DFT results

## CuHf₄C₂S (#187)
DFT (r2SCAN) results
theoretical band gap including spin-orbit coupling: 0.00 eV

## Na₂ZrCl₆ (sodium hexachlorozirconate) (#148)
r2SCAN+rVV10 results
effective mass of electrons in the (001) plane: 4.8 m₀
c-axis electron effective mass: 32 m₀